Calculated properties

## AgCuIn2Se2Te2 in C2, neutral Te vacancy, 32-atom cell, from the pure elements
HSE06 results
remark: doubtful: it includes the strain energy of another functional's geometry
E_f: 2.25 eV

## Li3SrNb4O12 in #204, neutral Sr_{Li}, 40-atom host supercell, chemical potentials taken from the elemental phases
r2SCAN+rVV10 results
E_f: -0.64 eV

## Hf2NbPd9 in P4/mmm, neutral Hf vacancy, 24-atom cell, from the pure elements
r2SCAN+SOC results
E_f: 2.43 eV

## Zr2RuGa8 in #123, neutral Va_{Ru}, 44-atom host supercell, chemical potentials taken from the elemental phases
SCAN+rVV10 results
remark: doubtful: it includes the strain energy of another functional's geometry
E_f: 1.73 eV

## Fe5GaAl2 in I4/mmm, neutral Al vacancy, 32-atom cell, from the pure elements
r2SCAN results
remark: doubtful: it relaxed to a cell whose proportions differ from the given one's by over 8%
E_f: 2.02 eV

## MgSn4ZnO6, neutral Va_{Sn} (site 1 of 4) in a sheet, 36-atom host supercell, chemical potentials taken from the elemental phases
vdW-DF2 results
remark: doubtful: it includes the strain energy of another functional's geometry
E_f: 3.77 eV

## K2Sn2S5 in #15, neutral Va_{S} (site 1 of 3), 36-atom host supercell, chemical potentials taken from the elemental phases
PBEsol results
E_f: 1.80 eV

## TiNbMo2Al12 in #139, neutral Va_{Al} (next to 8 Al and 4 Mo), 32-atom host supercell, chemical potentials taken from the elemental phases
OFR2 results
remark: doubtful: it includes the strain energy of another functional's geometry
E_f: 0.97 eV

## Hf2TiPt9 in #123, neutral Va_{Hf}, 48-atom host supercell, chemical potentials taken from the elemental phases
r2SCAN+D3(BJ)-ATM+SOC results
remark: doubtful: it includes the strain energy of another functional's geometry
E_f: 4.10 eV

## NaFeGe2O6 in C2/c, neutral O vacancy (2-fold site), 40-atom cell, from the pure elements
PBEsol results
remark: not the ground state
E_f: 3.18 eV

## CdZn3S3Se in #156, neutral Va_{Se}, 32-atom host supercell, chemical potentials taken from the elemental phases
r2SCAN results
E_f: 1.59 eV

## SrMgPt2Si2 in #164, neutral Va_{Si}, 54-atom host supercell, chemical potentials taken from the elemental phases
OFR2 results
remark: doubtful: it includes the strain energy of another functional's geometry
E_f: 1.50 eV

## SnGeTe3 in #162, neutral Va_{Sn}, 30-atom host supercell, chemical potentials taken from the elemental phases
MS-PBEl results
remark: doubtful: it includes the strain energy of another functional's geometry
E_f: 1.51 eV

## Ba2ZnIn3Ga4 in #115, neutral Va_{Ga} (site 1 of 3), 30-atom host supercell, chemical potentials taken from the elemental phases
r2SCAN results
E_f: 0.63 eV

## Ga6Te4SeS, neutral Va_{Te} (site 4 of 4) in a sheet, 60-atom host supercell, chemical potentials taken from the elemental phases
r2SCAN+D4 results
remark: doubtful: it includes the strain energy of another functional's geometry
E_f: 2.39 eV

## Ta2Nb3C2N3 in #156, neutral C_{i}, 40-atom host supercell, chemical potentials taken from the elemental phases
PET-OMat-S (machine-learned potential) results
E_f: 2.14 eV

## TbNi4Au in #216, neutral Au_{Ni}, 24-atom host supercell, chemical potentials taken from the elemental phases
PET-OMat-S (machine-learned potential) results
E_f: -0.18 eV

## La2RhAl4Ge2 in #12, neutral La_{Al}, 36-atom host supercell, chemical potentials taken from the elemental phases
PBEsol results
E_f: 1.62 eV

## TiRu3Al2 in #123, neutral Va_{Ru} (next to 8 Al), 24-atom host supercell, chemical potentials taken from the elemental phases
r2SCAN+D3(BJ)+SOC results
E_f: 1.84 eV

## Ru3CuAl4 in P4/mmm, neutral O interstitial, 32-atom cell, from the pure elements
r2SCAN+D3(BJ)-ATM results
E_f: -1.02 eV

## NaICl2 in #166, neutral Va_{Cl}, 28-atom host supercell, chemical potentials taken from the elemental phases
SCAN+rVV10 results
remark: doubtful: it includes the strain energy of another functional's geometry
E_f: 1.85 eV

## HfCoSi in #62, neutral Hf_{Co}, 24-atom host supercell, chemical potentials taken from the elemental phases
HSE06 results
remark: doubtful: it includes the strain energy of another functional's geometry
E_f: 2.34 eV

## Au3Cu5Sn8 in #164, neutral Cu_{Au} (site 1 of 2), 48-atom host supercell, chemical potentials taken from the elemental phases
HSE06 results
remark: doubtful: it includes the strain energy of another functional's geometry
E_f: 0.37 eV

## Zn3Ga5 in #166, neutral Va_{Ga} (next to 6 Ga), Ga-rich environment, 32 atoms per supercell
PBEsol results
remark: doubtful
E_f: 0.04 eV